Computed values

Crystal & Space group & System & Method & Change in the relaxation volume on pairing [Å³] & Largest displacement of a host atom [Å] & Bader charge of O [e] & Shortest O-Ir distance [Å] & Displacement of O off the lattice site [Å] & Bader charge of S [e] \\
\hline
Ir & Fm$\bar{3}$m & off-center O_Ir paired with off-center S_Ir, 108-atom supercell, d(O–S) = 2.11 Å, site separation 2.72 Å, no common host neighbours, O coordinated by 2 Ir, S by 4 Ir & r2SCAN & -0.2 & 0.13 & -0.77 & 1.94 & 1.32 & -0.04 \\